Simulation summary

Formula	Symmetry	System	Functional	Result
Sc2TiO5	Cmcm	-	r2SCAN+U	calculated E$_g$ 3.74 eV
Cr$_2$Ge$_5$Ti$_4$	Ibam	-	DFT (PBEsol)	K$_0$ 163 GPa
Ta2Co	I4/mcm	(211) surface	RPBE	OH adsorption energy using the revised PBE functional of Hammer, Hansen and Nørskov -1.40 eV
AlGa$_3$Mn$_3$Ni$_9$	P4/mmm	-	DFT (r2SCAN)	E$_{form}$ -0.38 eV atom⁻¹